Calculations on AlY3O6 in R-3, rhombohedral with hybrid DFT (HSE06) yield a computed electronic band gap of 6.37 eV. With DFT (r2SCAN), we obtain for Pt8La2Ge in Amm2, orthorhombic a mean Bader charge on lanthanum atoms of 1.78 e, a mean Bader charge on platinum atoms of -0.51 e and a mean Bader charge on germanium atoms of 0.57 e. Calculations on Sn2RuCa2 in C2/m, monoclinic with DFT (r2SCAN) yield a real permittivity ε′ at 633 nm of 1.7 and an ε″(633 nm) of 14. With r²SCAN+rVV10, we obtain for Sn2La6ON in Fm-3m, cubic a bulk modulus B0 of 77 GPa. With r²SCAN+U, we obtain for NpPO4 in P21/c an E_VBM − E_VBM(opposite spin) of 0.06 eV and an E_CBM(opposite spin) − E_CBM of 0.09 eV. Calculations on Bi2FeCe4 in I4/mmm, tetragonal with r²SCAN+rVV10 yield a 6s orbital population per Bi atom (occupied states) of 1.6, an occupied Bi 6s band centre relative to EF of -10.95 eV, a 6p orbital population per Bi atom (occupied states) of 3.7 and an occupied Bi 6p band centre relative to EF of -2.51 eV. With r²SCAN shifted to the HSE06 gap, we obtain for Zr2MgAg2F14 in C2/m, monoclinic a zero-frequency electronic refractive index of 1.68, an ε∞ of 2.81, a refractive index n (λ = 589 nm) of 1.78, a static electronic birefringence of 0.395, a refractive-index anisotropy at 589 nm of 0.580 and a Vd of 6.3. With r²SCAN+rVV10 shifted to the HSE06 gap, we obtain for PaCsH2Br8 in P-1, triclinic a zero-frequency electronic refractive index of 1.86, an ε∞ of 3.45, a refractive index n (λ = 589 nm) of 1.92, a static electronic birefringence of 0.077, a refractive-index anisotropy at 589 nm of 0.082 and a Vd of 18.